## F-covered amorphous Al<sub>2</sub>O<sub>3</sub> (7.2 F atoms/nm²), reaction AlCl3* → Al vacancy + AlCl3(g) at a top Al atom (originally bonded to 2 O and 2 F), lateral cell area of 1.11 nm²
HSE06-D3(BJ)//r2SCAN+rVV10 results
remark: not checked against measurements; a state may be metastable; one patch of a glass that a learned potential made; the surface is metastable, as it has a lower form
ΔE<sub>des</sub> of the etch product: 2.22 eV